Calculated properties

Within r2SCAN meta-GGA, a freestanding 0.51-nm-thick (10$\bar{1}$0)-oriented thin film of hexagonal Ti [P6$_{3}$/mmc, no. 194] (4 atomic planes, top and bottom Ti-terminated and truncated 0.85 Å above the next plane, [0001] transport at 300 K) (remark: not checked against measurements; a lower magnetic state may have been missed; magnetic here, unlike the bulk, perhaps spuriously; functionals differ widely on its moments) is found to have a ballistic conductance per unit width of 6.12 G₀/nm, a ballistic electrical conductance divided by cross-section area of 0.933 ×10¹⁵ S/m², a ballistic G/A as a fraction of the bulk value of 1.36, a fraction of bulk conductivity at the same constant scattering time of 1.08 and a majority-spin ballistic conductance fraction G$_{maj}$/(G$_{maj}$ + G$_{min}$) of 51 %.
a free-standing (-111) film of 6 cation layers cut from monoclinic (P21/c) HfO2 (with 2 H2O taken up on each face, doped with 2 Y for Hf and 1 O vacancy per 44 Å² cell, dopants in the middle layers) was studied in LDA on r2SCAN+rVV10 geometries (remark: not checked against measurements), where its energy to dissolve bixbyite Y$_{2}$O$_{3}$ in the host and precipitate monoclinic HfO$_{2}$ equals 0.704 eV per Y.
a shorted capacitor of wurtzite Al0.67Sc0.33N (0001) on Pt(111) and under Hf-ended HfN(111) (8 cation planes thick, ordered alloy with zigzag chains of the rarer cation, fcc Pt and rock-salt HfN strained to fit the film, abrupt single-domain model, polarized away from the top interface) was studied in HSE06 band edges on the r2SCAN+rVV10 line-up (remark: this method missed its lab check), where its conduction-band offset from the electrode Fermi level (P away from the interface) equals 1.24 eV, its Schottky barrier for electrons Φ$_{Bn}$ (P toward the contact) equals 2.59 eV, its depth of the valence-band maximum below the electrode Fermi level (P away from the interface) equals 3.08 eV and its hole SBH at the interface on the head side of the polarization vector equals 1.72 eV.
Within PBEsol on rescaled r2SCAN geometries, the complex of two manganese atoms replacing two copper atoms in tetragonal Al$_{2}$Cu [I4/mcm, no. 140] (θ-phase supercell with 96 lattice sites) (remark: not checked against measurements; the functionals find different magnetic states) is found to have a binding energy E$_{b}$ in the most energetically favorable arrangement identified (positive values indicate attraction) of 0.371 eV.
the reaction Ni(dmap)2(g) + 2 SiH(CH3)3(g) → Ni(s) + 2 Si(CH3)3(OCH(CH2N(CH3)2)(CH3))(g) + H2(g) (dmap: 1-dimethylamino-2-propoxide) was studied in ωB97M(2) with measured sublimation enthalpies (remark: the same calculation in ωB97M-V missed its lab check), where its enthalpy of reaction at 298 K equals -1.68 eV.
Within rev-vdW-DF2, Ir(C2H4)2Cp adsorbed on Ir(100) is found to have a zero-point energy change on adsorption (ΔZPE) of -0.08 eV, a total net Bader charge summed over the adsorbate atoms of 0.14 e, a ΔΦ (after minus before adsorption) at one adsorbate per 1.86 nm² of -1.26 eV and a maximum harmonic vibrational wavenumber of the adsorbate of 3111 cm^-1.
substitutional Co on the Al site of the Σ9(221)[1$\bar{1}$0] symmetric tilt grain boundary in CsCl-type RuAl (number of solute atoms per unit GB area = 1.25 nm⁻²) was studied in RPBE (remark: not checked against measurements), where its segregation energy from the same sort of site in bulk RuAl (negative if bound) at the most stable site equals -0.44 eV.
The band of the O-H stretch of hydrogen-bonded OH bonded to Hf and Si (the lower in wavenumber of 2 such; one mode per cell) at the reacting site after the step O-H* + Hf(NMe2)4 → O-Hf(NMe2)3* + HNMe2 on (0001) face of 4H-SiC with each surface silicon capped by a single OH group (lateral cell size 1.0 nm²) was studied in rev-vdW-DF2 (remark: an idealized termination; the product may have lower forms), where its mean bond length ⟨r⟩ of the stretching bonds equals 0.999 Å.
Within r2SCAN with HSE06 band edges, the point defect Ca$_{Zr}$ in zircon (O$_{4}$SiZr) (under the most favourable growth conditions for the dopant, Δμ_Ca = -5.95 eV and Δμ_Zr = -9.04 eV relative to the elemental phases) (remark: not checked against measurements) is found to have an E$_{form}$ at the VBM (q = 0) of 5.24 eV, an E$_{form}$ at the VBM (q = -2) of 6.94 eV and a defect formation energy with E$_{F}$ halfway between the VBM and CBM of 0.49 eV.
the gas-phase dissociative ionization e⁻ + GeH2(NMe2)2 → GeH2(NMe2) + NMe2⁺ (rearranged) + 2 e⁻ was studied in CCSD(T)//ωB97X-D3(BJ) (remark: not checked against measurements), where its 0 K thermochemical limit for the reaction equals 8.84 eV.
Randomly distributed substitutional Ru on Zr sites in cubic NZr [Fm$\bar{3}$m, no. 225] (defect-to-lattice-site ratio 2.9:100, corresponding to 6% of the zirconium positions) was studied in DFT (PBEsol), where its density equals 7.50 g/cc and its (V − V$_{perfect}$)/V$_{perfect}$ at equal number of lattice sites (uncertainty ≥ 0.5 pp) equals -0.8 %.
Within r2SCAN on HSE06 geometries, the (N$_{O}$ + Vac$_{Y}$) complex in cubic O$_{3}$Y$_{2}$ (charge -3, spin 1/2, on the Y site with 6 O at a mean 2.28 Å, about C1 symmetry, nucleus: O with 4 Y at 2.22 to 2.38 Å, 2.89 Å from the atom with the most spin) (remark: in a test radical the isotropic part was over 25% off the all-electron value) is found to have a Fermi contact hyperfine coupling a$_{iso}$ of ¹⁷O of -7.14 MHz and an A$_{dip}$(¹⁷O) (A∥ = A$_{iso}$ + 2A_dip) of -4.02 MHz.
The (Be$_{Ga}$ + Ti$_{Ga}$) complex in monoclinic Ga$_{2}$O$_{3}$ (charge +1, spin 1/2, on the Ga site with 4 O at a mean 1.84 Å and the Ga site with 6 O at a mean 2.00 Å, about Cs symmetry, nucleus: Ga with 4 O at 1.82 to 1.86 Å, 3.24 Å from the atom with the most spin) was studied in DD-PBE0 on HSE06 geometries (remark: the isotropic part lacks core polarization), where its isotropic hf interaction constant a of ⁶⁹Ga equals -2.06 MHz and its Ga-69 dipolar hyperfine constant A$_{dip}$ (A∥ = A$_{iso}$ + 2A_dip) equals 0.48 MHz.
The point defect Vac$_{Si}$ in zircon-type HfO$_{4}$Si (charge +2, spin 2, about Cs symmetry, nucleus: Si with 5 O at 1.65 to 1.86 Å, part of the defect, 3.28 Å from the atom with the most spin) was studied in r2SCAN on HSE06 geometries (remark: a lower, rearranged state exists; the state is in doubt), where its ∫(ρ↑ − ρ↓) dV over the atom's Voronoi cell equals -0.026 electrons.
Within HSE06 on r2SCAN geometries, a Ga atom (bonded to 4 O; 3.33 Å from the defect) at interstitial H (charge -1; as a hydroxyl; nearest metals Ga at 2.4 Å, Ga at 2.5 Å, In at 2.5 Å, Ga at 3.3 Å and Ga at 3.5 Å) in a-InGaZnO (In:Ga:Zn = 1:4:1) (remark: such values missed their lab check; a learned potential made the glass; the structure isn't a minimum in HSE06; metals trap two of the electrons, and in HSE06 such forms are almost never as stable as charge +1; includes a lasting rearrangement of the glass) is found to have a gallium-71 quadrupolar coupling C_Q of 19.8 MHz.
Within HISS, an O vacancy near the interface of HfO$_{2}$/SiO$_{2}$ on the Si(110) substrate (in a-SiO$_{2}$, 1.9 Å from the Si(110)/SiO$_{2}$ interface (top Si face, interface 1), site bonded to 2 Si) (remark: one site in one model; a metastable level in HSE06; a nearby site is lower; a lower state of another sort isn't counted; the defect moves or rebonds away from this site; not converged with the cell's size; the same calculation in HSE06 missed its lab check) is found to have a defect level (+2/+1) above E$_{V}$ of silicon of 0.66 eV.
Within PBE0-D3(BJ)//ωB97X-D3(BJ), the e⁻ + PtF(acac) → acac⁻ + PtF DEA reaction of the free molecule (acac: acetylacetonato) (remark: not checked against measurements) is found to have a 0 K thermochemical limit for the reaction of 1.14 eV.
Within r2SCAN+rVV10, graphene with an adsorbed W_3 cluster (lowest-energy 3D or upright configuration) is found to have a shortest W-W bond length in the cluster of 2.31 Å, a nearest-neighbor distance to a surface C atom of 2.31 Å, a net Bader charge of the cluster of 1.01 e, a sum of the Hirshfeld spin moments of the cluster atoms of 0.5 Bohr magnetons and an energy to detach the cluster from the support with its shape held frozen (positive if bound) of 1.98 eV.
Within RPBE//rev-vdW-DF2, MoO$_{2}$I$_{2}$ on the (321) surface of molybdenum precovered with 7.2 CH$_{3}$ species per nm² (simulation cell of 1.11 nm² in the surface plane) (remark: the same calculation in rev-vdW-DF2 missed its lab check on clean surfaces; the layer rearranges into a higher form than its reference, and a lower one may exist; the search may have missed a lower arrangement of the layer) is found to have a chemisorption or physisorption energy (negative if bound) of -0.87 eV.
RuCl2(CO)3* + AlH2* → RuCl(CO)3* + AlH2Cl* on Ru(0001) was studied in harmonic transition-state theory on optB88-vdW//rev-vdW-DF2 (remark: the same calculation in rev-vdW-DF2 missed its lab check on barriers; a ligand is bound by another atom than usual; the barrier may be too low, as DFT didn't follow the whole path), where its lg(k$_{rev}$/s⁻¹) at 300 °C, site-normalised, unit coverages equals 2.0.
wurtzite-type GaN with calcium substituted on 8.33% and silicon on 8.33% of the cation sites ((0001)-oriented film at 0% biaxial strain, single Ga$_{40}$Ca$_{4}$Si$_{4}$N$_{48}$ special quasirandom structure) was studied in r2SCAN+rVV10 (remark: not checked against measurements), where its unit-cell edge length a equals 3.201 Å and its lattice constant c equals 5.211 Å.
An O atom (bonded to 1 In, 1 Ga and 2 Zn; 2.68 Å from the defect) at an O vacancy holding one H (charge +1; as H on metal; the missing O was bonded to 1 In, 1 Ga and 2 Zn; nearest metals In at 2.0 Å, Zn at 2.1 Å, Zn at 2.3 Å, Ga at 2.5 Å and In at 3.6 Å) in a-InGaZnO (In:Ga:Zn = 3:2:1) was studied in r2SCAN meta-GGA (remark: such values missed their lab check; a learned potential made the glass; includes a lasting rearrangement of the glass), where its C_Q(¹⁷O) equals -3.99 MHz and its electric-field-gradient (EFG) asymmetry η equals 0.48.
Within PBEsol ΔSCF on r2SCAN+rVV10 geometries, a Cl atom (in Cl5Si2; bonded to Si; one of 5 alike) of reacted Si2Cl6 (split into Cl5Si2 (on O) and Cl (on Zn)) on hydroxylated wurtzite ZnO(0001) with a bridging OH density of 5.6 × 10¹⁴ cm⁻² (θ = 0.92 nm⁻²) (remark: not checked against measurements; the slab has an unscreened polarization field; other products may be lower) is found to have a Cl 2p3/2 binding energy minus that of Cl bonded to Si in gaseous Si$_{2}$Cl$_{6}$ of -2.59 eV.
Within DD-PBE0 on HSE06 geometries, the (P$_{In}$ + Vac$_{In}$) complex in InP (charge 0, spin 1/2, about Cs symmetry, nucleus: In with 4 P at 2.55 to 2.57 Å, 2.55 Å from the atom with the most spin) (remark: a lower, rearranged state exists; the isotropic part lacks core polarization) is found to have a ¹¹⁵In isotropic hyperfine constant of -89.6 MHz and an anisotropic ¹¹⁵In hyperfine interaction constant b (A∥ = a + 2b) of -1.46 MHz.